[PBEsol (partly with r2SCAN force constants) + T-matrix and Boltzmann transport] 3C-silicon carbide, point defect Ge_C, neutral, defect concentration 1 × 10²⁰ cm⁻³ (remark: the same calculation in r2SCAN missed its lab check; may not be converged in the phonon mesh): lattice thermal conductivity κ_L at room temperature in the mass-only approximation for defect scattering = 221 W m-1 K-1, lattice thermal conductivity κ_L at room temperature including only the force-constant perturbation of the defect = 308 W m-1 K-1
[rev-vdW-DF2] CpH(ads) → Cp(ads) + H(ads) on Ir(211) (remark: not checked against measurements): reaction energy at infinite separation of the adsorbed species = -0.30 eV
[HSE06] nitrogen substituting for oxygen in amorphous InGaZnO4 with a low density of 5.24 g/cm³, on a fourfold O site with Zn (2.02, 2.04 Å) and In (2.22, 2.23 Å) neighbors in the pristine host, Fermi energy at the conduction band edge, with respect to ½N2 and ½O2 (remark: a learned potential made the glass; not checked against measurements, and a related check on crystals missed; a single hole may be bound too weakly; one site in one model): formation energy of the defect in the 0 charge state = 4.84 eV
[PBEsol] rutile-phase TiO2 containing 1 Mg in place of Ti and 1 vacant O site per 8 formula units, lowest-energy config. found, (101) film strained to match RuO2, s.g. P1, ideal rutile axes, monodomain, 0 K, const. strain (remark: the same calculation in r2SCAN+rVV10 missed its lab check; for one orientation of the dopants; the cell is polar, so this may be a frozen ferroelectric's response; undoped rutile TiO2 comes out much too soft): relative permittivity normal to the film between −1 and +1 MV/cm = 89.8, out-of-plane polarization change ΔP_⊥ under a field of 1 MV/cm applied in the stiffer sense = 7.85 μC/cm², electrostatic energy density stored at 1 MV/cm in the dielectrically stiffer direction along the film normal = 3.85 J/cm³
[ωB97M-V/SMD//B3LYP-D4] H2O2-mediated Ge–O bond scission in the GeO2 model cluster GeCl2(OH)-OGeH3 in water without cleavage of the etchant's O–O bond, 3 extra explicit H2O, [etchant] = 1 M, associative pathway (remark: this method missed its lab check): ΔE_elec of the reactant complex vs. separated reactants = -37.9 kJ mol⁻¹, electronic energy ΔE of transition state 1 (hydrogen transfer and Ge–O bond formation) referenced to the free reactants = -18.8 kJ mol⁻¹, electronic energy change from the separated reactants to the first intermediate (adduct) = -28.6 kJ mol⁻¹, electronic energy change from the isolated reactants to transition state 2 (hydrogen transfer) = -18.1 kJ mol⁻¹, electronic energy of the second intermediate (adduct) relative to the isolated reactants = -26.0 kJ mol⁻¹, ΔE(TS3, Ge–O cleavage) relative to isolated reactants = -8.4 kJ mol⁻¹
[LDA] yttrium-doped tetragonal HfO2 (space group P42/nmc) with Y on 6.25% of its cation sites and compensating vacancies on 1.56% of its O sites, in-plane lattice fixed to the polar phase's (111) plane at +3% biaxial strain, most stable orientation of this phase, one Hf30Y2O63 special quasirandom structure (remark: the same calculation in r2SCAN+rVV10 missed its lab check; the tetragonal cell is distorted, and is tetragonal only on average): tr(ε^S)/3 (static, relative) = 26.4, static κ normal to the film at fixed strain, fourfold axis about 55° off the film normal = 22.0, smallest principal component of the clamped static dielectric tensor = 19.9, intermediate principal clamped static permittivity ε^S = 26.4, maximum principal value of the clamped static dielectric tensor (constant strain) = 33.0
[PBEsol on rescaled r2SCAN geometries] single C atom inserted into amorphous Ti42Si8N50, ensemble average over cells, no zero-point contribution (remark: not checked against measurements; a site's energy may be too low, if the glass itself settled; a learned potential made the glass): solution energy at the most stable site (per atom, from diamond) = -0.54 eV
[HSE06] MgO (Fm-3m), Mn on Mg's site, in its lowest form at each charge (remark: the supercell may bias an open shell's anisotropy; not checked against measurements): formation energy sensitivity to equibiaxial tensile strain in the (001) plane for the defect with charge 0, ∂E_form/∂ε = -52 meV/%, formation energy change per unit tensile strain under [110] uniaxial stress, defect charge 0 = -25 meV/%
[r2SCAN+rVV10//rev-vdW-DF2] POF3(ads) → PF3(ads) + O(ads) on the Mo(110) surface (remark: the same calculation in rev-vdW-DF2 missed its lab check): intrinsic activation energy of the surface step, from the adsorbed reactant = 0.06 eV, saddle-point energy with respect to the gaseous reactant = -1.84 eV
[RPBE ΔSCF on r2SCAN+rVV10 geometries] clean Rh(111), surface Rh atom (bonded to 9 Rh, and to Ge and Cl of the adsorbate; 0.1 Å above the adsorbate-free surface's top heavy atom; one of 2 alike) beside reacted GeCl4 (split into Ge (on Rh) and 4 × Cl (on Rh)), coverage 1.01 × 10¹⁴ cm⁻² (remark: its lab check passed, but had no case like this; other products may be lower): Rh 3d5/2 binding energy (referenced to the Fermi level, calibrated to one measured line) = 306.94 eV, Rh 3d5/2 core-level shift with respect to the substrate line = -0.28 eV
[ωB97X-D3(BJ)] the transition state of the gas-phase protolysis GaF3 + HCOOH → Ga(HCOO)F2 + HF, singlet path: bond-breaking Ga···F distance = 2.15 Å, MBO of the breaking Ga–F bond = 0.31, bond-breaking H···O distance = 1.74 Å, MBO of the breaking H–O bond = 0.05, incipient Ga–O bond distance = 1.92 Å, Mayer bond order of the incipient Ga···O bond = 0.94
[LC-ωPBE-D3(BJ)/SMD//B3LYP-D4] bond-cleaving attack of HF, accompanied by HCl, on the Si–N bond of the Si3N4 cluster model Si(NHSiH3)2F-NHSiH3 in water, 3 additional explicit water molecules, 1 M preassociated etchant, associative pathway (remark: this method missed its lab check): ΔG(separated reactants → adduct IM3) at 25 °C = -48.5 kJ mol⁻¹, G(INT4, adduct) − G(separated reactants) at 25 °C = -35.0 kJ mol⁻¹, relative Gibbs free energy of TS5 (2 H transfers, 25 °C, separated reactants = 0) = -16.6 kJ mol⁻¹, Gibbs free energy of the fifth intermediate (adduct) relative to the separated reactants at 25 °C = -75.8 kJ mol⁻¹, G(TS6, Si-N breaking) − G(separated reactants) at 25 °C = -26.2 kJ mol⁻¹, Gibbs energy ΔG of the post-reactive complex relative to the reactants at infinite separation (25 °C) = -72.2 kJ mol⁻¹
[RPBE] O vacancy near the interface of amorphous Al2O3 on the (001) surface of bixbyite In2O3, 2.4 Å into the bixbyite In2O3 from interface 1, total charge 0, reaction: the O vacancy + H2 → 2 H on its cations (remark: one path at one site in one model; not checked against measurements): E_a (forward) = 0.49 eV
[rev-vdW-DF2] the reaction CH2C(CH)C(CH2)O* + O* → CH2C(C)C(CH2)O* + OH* on Ru(10-11) (remark: this method missed its lab check): reaction barrier referenced to the separately adsorbed reactants = 1.47 eV
[scalar-relativistic r2SCAN] single gas-phase pair of neutral F and Rb atoms, lowest-energy electronic solution found: highest occupied molecular orbital energy at a separation of 1 Å = -3.10 eV, highest occupied molecular orbital energy at a separation of 1.1 Å = -3.07 eV, highest occupied molecular orbital energy at a separation of 1.2 Å = -3.09 eV, highest occupied molecular orbital energy at a separation of 1.3 Å = -3.25 eV, highest occupied molecular orbital energy at a separation of 1.4 Å = -3.68 eV, highest occupied molecular orbital energy at a separation of 1.5 Å = -4.25 eV
[HSE06] wurtzite GaN with Ca on 33.3% of the cation sites and Ta on 16.7% of the cation sites, stress-free, one quasi-random Ga24Ca16Ta8N48 cell, single domain (remark: the same calculation in r2SCAN+rVV10 missed its lab check; uncertain, as one strain is very soft; functionals disagree widely): piezoelectric strain coefficient d33 = 1.8 pm/V
[HSE06 on r2SCAN+rVV10 geometries] polar orthorhombic (Pca21) HfO2 with Bi on 6.25% of the cation sites and compensating vacancies on 1.56% of the O sites, stress-free, one quasi-random Hf30Bi2O63 cell, uniform polarization reversal through the tetragonal structure (remark: not checked against measurements; the tetragonal structure is distorted): polarization switching barrier = 80.5 meV per formula unit
[optB88-vdW//r2SCAN+rVV10] clean TiN(100) surface, reaction [C2H6N]* + MoCp2H2 → H* + [C2H6N]MoH(C5H5)2 (MoCp2H2 = bis(cyclopentadienyl)dihydridomolybdenum) at a full inhibitor layer of bis(dimethylamino)dimethylsilane (bound by SiMe2(NMe2)2 → SiC4H12N* + C2H6N*; 1.1 per nm²), cell footprint 1.78 nm² (remark: not checked against measurements): reaction energy to the fully separated products, referenced to the separated reactants = 1.34 eV
[r2SCAN on HSE06 geometries] silicon, Au_Si–Al_Si, charge -1, spin 1/2, about Cs symmetry, nucleus: Si with 3 Si at 2.32 to 2.37 Å and 1 Au at 2.40 Å, with the most spin, mean of 2 alike (remark: the isotropic part lacks core polarization): ²⁹Si a_iso = -90.2 MHz, ²⁹Si anisotropic hyperfine parameter b (with A∥ = a + 2b) = -21.3 MHz
[PBE0-D3(BJ)] gas-phase reaction BF3 + H2S → BF2(SH) + HF (remark: not checked against measurements): ΔrH(298 K) = 73.3 kJ mol⁻¹, reaction entropy at 298 K and 1 bar = 2 J/(mol K)
[harmonic transition-state theory on r2SCAN+rVV10//rev-vdW-DF2] elementary step AlFI2* → AlI2* + F* at the Al/Co-terminated (110) surface of CoAl (remark: the same calculation in rev-vdW-DF2 missed its lab check on barriers; a bond is so stretched that an adsorbate may be little more than its pieces; the energy of spin polarization is rev-vdW-DF2's; the barrier may be too low, as DFT didn't follow the whole path; the slab's lower magnetic state isn't used): log10 of the site-normalized backward rate constant in s⁻¹ at unit coverages, 300 °C = 4.8
[r2SCAN+rVV10] α-GeTe (R3m), Re on Ge's site: Bader charge of the Re atom in charge state +2 = 0.53 e, Bader charge of the Re atom in charge state +1 = 0.43 e, Bader charge of the Re atom in charge state 0 = 0.30 e, Bader charge of the Re atom in charge state -1 = 0.17 e
[PBE0-D3(BJ)//ωB97X-D3(BJ)] gas-phase dissociative ionization e⁻ + SnMeBr → SnBr + CH3⁺ + 2 e⁻ (remark: not checked against measurements): thermodynamic threshold (T = 0 K) = 12.28 eV
[harmonic transition-state theory on r2SCAN+rVV10//rev-vdW-DF2] the reaction Ta(NH3)Br5* → Ta(HBr)(NH2)Br4* on N-terminated ε-TaN(10-11) (remark: the same calculation in rev-vdW-DF2 missed its lab check on barriers; the path may rise further; only an estimate, as no saddle converged): lg(k_fwd/s⁻¹) at 200 °C = 5.0, lg(k_fwd/s⁻¹) at 300 °C = 6.4, lg(k_fwd/s⁻¹) at 400 °C = 7.4
[PBEsol on r2SCAN geometries] aluminum nitride (P6_3mc, hexagonal), IDB* configuration of the (10-10) inversion domain boundary, ε_⊥ = +3% (tension positive), energies as enthalpies at the resulting constant normal stress (remark: not checked against measurements): fault energy per unit area = 209 mJ/m²
[ωB97M-V/SMD//B3LYP-D4] the aqueous reaction HBr + InCl2(PH2)(H2O) → PH3 + InBrCl2(H2O), undissociated molecules at 1 mol/L in pure water, no explicit solvent (remark: checked against only a few measurements): Δ_rG(25 °C) = -63.6 kJ mol⁻¹, Δ_rE (electronic) = -67.3 kJ mol⁻¹
[HSE06] O_i near the interfaces of the HfO2/SiO2/Si(110) stack, 0.7 Å into the amorphous SiO2 from interface 3, the second interface of SiO2 with HfO2, bonded to 1 Hf + 1 O at charge 0, bonded to 3 Hf at charge -2 (remark: one site in one model; one charge is only metastable; a lower state of another sort isn't counted; this method missed its lab check; includes rebonding): 1D configuration coordinate offset ΔQ, charge states 0/-1 = 6.2 amu^½ Å
[transition-state theory on optB88-vdW//r2SCAN+rVV10] clean Cu(111), methoxo(methyl)bis(methylcyclopentadienyl)hafnium adsorbed on a full inhibitor layer of ethanol (bound by EtOH → C2H5O* + ½ H2; 4.7 per nm²), less one molecule per cell,, cell footprint 1.48 nm² (remark: not checked against measurements; the inhibitors move aside, over an unknown barrier; with estimated vibrations): Arrhenius activation energy E_a,des for desorption of the intact molecule, T = 250 °C = 1.06 eV, 150 °C rate constant for desorption as the intact molecule, as log10(k/s⁻¹) = 6.1, 250 °C rate constant for desorption as the intact molecule, as log10(k/s⁻¹) = 8.6, 350 °C rate constant for desorption as the intact molecule, as log10(k/s⁻¹) = 10.2
[transition-state theory on r2SCAN+rVV10] amorphous TiO2 with 4.1 OH/nm², reaction OH* + aniline → NHPh* + H2O, supercell area 1.46 nm², p_gas = 10 Pa (remark: this method missed its lab check on sticking probabilities; one patch of a glass that a learned potential made): log10(r_net / s⁻¹) per site at 150 °C, competing reactions neglected = 0.7, log10(r_net / s⁻¹) per site at 250 °C, competing reactions neglected = 0.9, log10(r_net / s⁻¹) per site at 350 °C, competing reactions neglected = 0.6, log10(r_net / s⁻¹) per site at 450 °C, competing reactions neglected = 0.4
[B2GP-PLYP-D3(BJ)//ωB97X-D3(BJ)] the gas-phase dissociative ionization e⁻ + c-C3F6 → C3F5 (SMILES F[C]1C(F)(F)C1(F)F) + F⁺ + 2 e⁻, parent molecule: hexafluorocyclopropane (remark: this method's mean absolute error is over its lab check's limit): thermodynamic threshold (T = 0 K) = 22.28 eV
[HSE06] substitutional Sn on an Ga site near the amorphous HfO2/amorphous InGaZnO4 interface, interface 1, depth 3.3 Å into a-InGaZnO4, 4 oxygen neighbors (remark: one site in one model): net magnetic moment (spin only) in charge state +1 = 0.00 μ_B, shortest interatomic distance from the Sn atom to a bonded neighbour, O, charge state +1 = 2.025 Å, IAO charge of the Sn atom, charge state +1 = 1.76 e
[scalar-relativistic MP2] an isolated pair of neutral O and Ca atoms, lowest electronic state found, relative to the separate atoms (remark: not checked against measurements): interaction energy ΔE_int at 0.1 Å = 11714.1 eV, interaction energy ΔE_int at 0.125 Å = 8218.3 eV, interaction energy ΔE_int at 0.15 Å = 6052.8 eV, interaction energy ΔE_int at 0.2 Å = 3554.2 eV, interaction energy ΔE_int at 0.25 Å = 2228.5 eV, interaction energy ΔE_int at 0.3 Å = 1477.5 eV